crystal	symmetry	system	method	remark	ΔE_sub [eV]
orthorhombic PdSn5	Fmmm	Co dopant on a Pd site, 1 out of 4	r²SCAN	-	1.39
rhombohedral AgCu6	R-3	Pt dopant on an Ag site, 1 out of 4	r2SCAN+SOC	doubtful: it includes the strain energy of another functional's geometry	-0.96
Ga8P3As2Sb3	P3m1	Ge substituting for Ga (next to 1 P and 3 Sb), 1 in 24	SevenNet-l3i5 (machine-learned potential)	-	0.60
rhombohedral Sn2AsTe	R-3m	P dopant on a Te site, 1 out of 7	PET-MAD-S 1.6 (machine-learned potential)	-	0.87
rhombohedral PbTl2OsO6	R-3	Zr dopant on a Tl site, 1 out of 6	vdW-DF2	doubtful: the cell isn't fully relaxed	-6.81
MoCr4Pt	F-43m	Mn substituting for Cr, 1 in 16	r²SCAN	-	-0.11
triclinic Hg3Zn4Te7	P1	In dopant on a Zn site (site 2 of 4), 1 out of 8	r²SCAN	doubtful	0.88
Cu2C3S3	P-1	Pt substituting for S (site 2 of 3), 1 in 12	r²SCAN	-	2.19
Fe2CoGe	F-43m	Sc substituting for Fe (next to 4 Fe and 4 Ge), 1 in 16	PET-OMat-S (machine-learned potential)	-	0.65
Cu3Au-type PtCu3	-	Ca dopant on a Pt site, 1 out of 8	vdW-DF-C09	doubtful: it includes the strain energy of another functional's geometry	1.14
orthorhombic V13W3	Amm2	Ti dopant on a W site (next to 12 V and 2 W), 1 out of 6	r2SCAN+SOC	-	0.42
Pb2CdSn3S6	P-1	Zn substituting for Cd, 1 in 4	GGA-PBEsol	-	0.10